| Formula | Space group | Theory | Result |
|---|---|---|---|
| CaCu2AlSi | Imm2 | r²SCAN | absorption of a small sphere in water (400 to 700 nm) 18 μm²/μm³; absorption of a small sphere in water (700 to 1350 nm) 7.6 μm²/μm³ |
| Nb₂MoGa₂ | P4/mbm | r²SCAN | absorption of a small sphere in water (400 to 700 nm) 11 μm²/μm³; absorption of a small sphere in water (700 to 1350 nm) 4.9 μm²/μm³ |
| Y₃SnN | Pm-3m | r²SCAN | states at the Fermi level per eV per atom of its element (Y 4d) 0.77; states at the Fermi level per eV per atom of its element (Sn 5s) 0.019; states at the Fermi level per eV per atom of its element (Sn 5p) 0.15; states at the Fermi level per eV per atom of its element (N 2p) 0.060 |
| Y₅Sc₃ | Cmmm | r²SCAN | resistivity times mean free path along worst axis 28.8 ×10⁻¹⁶ Ω m² |
| apatite-type NaSr₃Y(PO₄)₃F | P-3 | r²SCAN shifted to the HSE06 gap | refractive index at long wavelengths 1.64; electronic permittivity 2.70; refractive index at 589 nm 1.66; birefringence at long wavelengths 0.011; birefringence at 589 nm 0.011; Abbe number 74 |
| CaCrH5 | Pnma | r²SCAN | hole mass (along a) 1.1 m_e; hole mass (along c) 1.5 m_e; hole mass (along b) 3.6 m_e |
| KHgI₃ | Pna2₁ | HSE | calculated band gap 2.88 eV |
| NaZnAsO4·2H2O | P-1 | r²SCAN | energy above hull 28 meV/atom; cohesive energy 3.82 eV/atom; density 3.22 g/cm³ |